Simulation summary

At the optB88-vdW//rev-vdW-DF2 level, the reaction Ru(CH2CHCHCH2)(PhEt)* → Ru(PhEt)* + CH2CHCHCH2* on Ru(10-11) (PhEt: ethylbenzene) (remark: this method puts whole depositions too far uphill) shows a reaction energy (each species adsorbed separately) of -0.18 eV.